Within ωB97M(2)//PBE0-D3(BJ), the gas-phase reaction Fe(dmap)2 + H2O → Fe(OH)(dmap) + Hdmap (dmap: 1-dimethylamino-2-propoxo) (remark: not checked against measurements; the saddle lies below the separated products; a ground state's spin is unsure; the reactants first form a complex; the barrier from the reactants' complex may be much higher) is found to have a ΔH‡ (298 K), one step, relative to separated reactants of -26.7 kJ/mol.
Within ωB97M-V without VV10//ωB97X-D3(BJ), gaseous Cu(O2CH) (name: (formato)copper) is found to have a μ_tot of 3.08 D.
Within ωB97M-V//r2SCAN+rVV10, AlCl3 on free-standing monolayer MoS2 with 1/16 of the top-layer S atoms removed (coverage 0.72 per nm², intact) (remark: not checked against measurements; counts from the monomer, though the vapour can be largely dimers) is found to have an adsorption energy E_ads (negative = exothermic) of -0.92 eV.
a threefold-coordinated Ga atom with one dangling bond and three As neighbours, near the interface between HfO2 and GaAs(110) (1.0 Å into the GaAs from interface 1, the upper (110) face of GaAs against HfO2, total charge 0, reaction: Ga• + H2 → Ga-H + H) was studied in HISS (remark: one path at one site in one model; the H2 is bound to the site; the released atom ends up bonded, not free; an end point may not be fully relaxed; the products have a lower arrangement; not checked against measurements), where its final-state energy, E_FS, with the bare neutral dangling bond and H2 in the gas phase as the energy zero equals 0.70 eV.
A C atom (in CH3; bonded to 3 H, and to Si of the surface) of reacted AlMe2(OiPr) (split into C4H10AlO (on Co and Si) and CH3 (on Si)) on Si-terminated bare CoSi2(111) surface (outermost trilayer Si-Co-Si) (coverage 0.91 per nm²) was studied in r2SCAN ΔSCF on r2SCAN+rVV10 geometries (remark: not checked against measurements; other products may be lower), where its C 1s core-level shift vs. C bonded to 3 H and Al in gaseous AlMe2(OiPr) (adsorbate-free surface work function added) equals -0.84 eV, its initial-state part of the C 1s shift (relative to C bonded to 3 H and Al in gaseous AlMe2(OiPr), after adding the adsorbate-free surface's work function) equals 1.71 eV and its final-state (screening) part of the C 1s shift (relative to C bonded to 3 H and Al in gaseous AlMe2(OiPr), after adding the adsorbate-free surface's work function) equals -2.55 eV.
Within r2SCAN ΔSCF on r2SCAN+rVV10 geometries, a C atom (in C12H13Ru; bonded to H, 2 C and Ru; C-C 1.44 to 1.52 Å, C-Ru 2.19 Å) of reacted (benzene)(1,3-cyclohexadiene)ruthenium (split into C12H13Ru (on Ru) and H (on Ru)) on bare Ru(0001) surface (coverage 0.99 per nm²) (remark: not checked against measurements; other products may be lower) is found to have a core-level C 1s binding-energy shift (relative to C bonded to H, 2 C and Ru in gaseous Ru(C6H6)(chd), 1.43, 1.52 and 2.16 Å from its heavy neighbours, after adding the adsorbate-free surface's work function) of -0.32 eV, an initial-state part of the C 1s shift (relative to C bonded to H, 2 C and Ru in gaseous Ru(C6H6)(chd), 1.43, 1.52 and 2.16 Å from its heavy neighbours, after adding the adsorbate-free surface's work function) of 1.91 eV and a final-state (screening) part of the C 1s shift (relative to C bonded to H, 2 C and Ru in gaseous Ru(C6H6)(chd), 1.43, 1.52 and 2.16 Å from its heavy neighbours, after adding the adsorbate-free surface's work function) of -2.23 eV.
a 2-atom Cu cluster on bare RuO2(110) (lowest flat-lying form) was studied in PBEsol (remark: the slab's magnetism may be an artefact), where its shortest Cu-Cu bond length in the cluster equals 2.36 Å, its shortest interatomic distance to O in the surface equals 1.90 Å, its cluster net charge from Bader analysis equals 0.72 e, its net Hirshfeld spin moment of the cluster equals 0.0 Bohr magnetons and its adhesion energy from a single-point free-cluster reference at the supported geometry (positive if bound) equals 4.07 eV.
An In atom (neighbours O at 2.04, 2.19, 2.20 and 2.26 Å; nearest metal Ga at 3.02 Å; 2.04 Å from the defect) at an O vacancy (charge +1; the missing O was bonded to 2 In and 1 Ga; nearest metals Ga at 1.8 Å, In at 2.0 Å, In at 2.9 Å, In at 3.3 Å and Zn at 3.3 Å) in amorphous In-Ga-Zn oxide (In:Ga:Zn = 3:1:1) was studied in LAK on r2SCAN geometries (remark: a learned potential made the glass; this form is never the stable one in HSE06), where its s-projected atomic spin population (PAW sphere) equals 0.069 electrons, its p-orbital spin population in the atom's PAW sphere equals 0.050 electrons and its d-orbital spin population in the atom's PAW sphere equals 0.009 electrons.
C2H4 adsorbed on Al/Ni-terminated NiAl(110) was studied in rev-vdW-DF2, where its ΔZPE of adsorption equals 0.05 eV, its net atoms-in-molecules (AIM) charge of the adsorbate equals -0.22 e, its work function change upon adsorption at one adsorbate per 0.94 nm² equals -0.47 eV and its upper end of the adsorbate's harmonic vibrational spectrum equals 3101 cm⁻¹.
Within detailed balance with unit sticking on rev-vdW-DF2, cyclo[CH2CH2CH2CH2CH2] adsorbed on Al-terminated γ-TiAl(110) (remark: this method missed its lab check on binding energies) is found to have a log10(k_des/s⁻¹) at 200 °C of 12.1, a log10(k_des/s⁻¹) at 300 °C of 12.6 and a log10(k_des/s⁻¹) at 400 °C of 12.9.
Within HSE06, a missing Ga atom in beta-gallium oxide (on the Ga site with 4 O neighbours at a mean 1.84 Å, net spin 3 μB at charge +2 and 2 μB at charge +1) (remark: the same atoms are lower as another defect; the spin is unsure; the host also self-traps holes; from an extrapolated curve; such barriers missed their lab check, and real ones can be far lower) is found to have a ΔE_b for h⁺ capture (Marcus), initial charge state +1 of 0.16 eV.
Within LDA, polar orthorhombic (Pca21) ZrO2 with Ca on 3.12% of the cation sites and compensating vacancies on 1.56% of the O sites ((001) film at +1% biaxial strain, one quasi-random Zr31CaO63 cell, uniform polarization reversal with the polar and spacer layers swapping roles) (remark: not checked against measurements) is found to have a ferroelectric switching barrier of 40.5 meV per formula unit, an energy of the switched state relative to the initial state, with the dopant sites unchanged of 17.0 meV per formula unit and a half the switched polarization along c of 49.1 μC/cm².
Within rev-vdW-DF2, AlH(CH3)2I(ads) → Al(CH3)2I(ads) + H(ads) on Al-terminated Al3Ti(110) (remark: this method puts whole depositions too far uphill; a bond is so stretched that an adsorbate may be little more than its pieces; an adsorbate has partly split) is found to have a reaction energy for separately adsorbed reactants and products of 0.10 eV.
Sn(NMe2)4 adsorbed on TiN(111), with a full layer of NH in the places of the next N (coverage 1.08 per nm², intact) was studied in r2SCAN+rVV10 (remark: an idealized termination), where its distortion energy of the surface on adsorption equals 0.04 eV, its E_def(adsorbate) equals 0.13 eV, its interaction energy of the deformed adsorbate and surface equals -0.99 eV and its nonlocal correlation contribution to the adsorption energy (dispersion) equals -0.74 eV.
an Li atom inserted into amorphous La2Si2O7 (charge +1, mean over cells) was studied in r2SCAN (remark: a learned potential made the glass), where its QTAIM charge of Li at the transition state of migration equals 0.90 e, its transition-state total magnetic moment for migration equals 0 Bohr magnetons, its d_NN(Li) at the migration transition state equals 1.81 Å and its host strain energy at the saddle point of the hop equals 0.80 eV.
H in an interstitial position in wurtzite aluminum nitride (space group P63mc) (in its lowest form at each charge) was studied in DD-r2SCAN (remark: not checked against measurements), where its V_rel (q = +1, E_F = VBM) equals 5.2 Å^3, its relaxation volume ΔV_rel of the +1 charge state, Fermi energy at the conduction band edge equals 12.3 Å^3, its linear strain dependence of the formation energy under in-plane biaxial tension on (001), defect charge +1, Fermi level pinned at the valence band edge equals 9 meV/% and its strain coefficient of the formation energy for uniaxial stress along [100], tension positive, charge state q = +1, E_F = VBM equals 3 meV/%.